Simulation summary

Calculations on 90° Shockley partials in aluminium arsenide (No. 216) (Burgers vector 1/6⟨112⟩, line along ⟨110⟩, glide plane (111), core structure: glide set, with the double-period reconstruction, dipole array with cores 20 Å apart) with HSE06 on r²SCAN geometries (remark: not checked against measurements) yield a total energy per unit length of dislocation line, E_core + Eel + ESF, Al/As core average of 0.608 eV/Å.
Calculations on the gas-phase protolysis Al(N(CH3)2)3 + CH3OH → Al(N(CH3)2)2(CH3O) + HN(CH3)2 with ωB97X-D3(BJ) yield a ΔS of reaction at 1 bar and 298 K of 28.6 J/(mol K) and a ZPE contribution to the enthalpy of reaction of 2.7 kJ mol⁻¹.
With RPBE//rev-vdW-DF2, we obtain for the surface reaction NH₃* → NH₂* + H* over Rh(111) in the presence of 1.3 adsorbed acac groups per nm² (1.57 nm² cell, acac: acetylacetonate) (remark: the clean surface's cell may differ in width) a TS energy shift, covered minus clean surface, gas-referenced of -0.07 eV.
Calculations on a P dopant on a Zr site in zircon-type ZrSiO₄ with hybrid DFT (HSE06) yield a dNN(P–O) at q = -3 of 1.79 Å and a P displacement from the ideal lattice site, charge state -3 of 0.52 Å.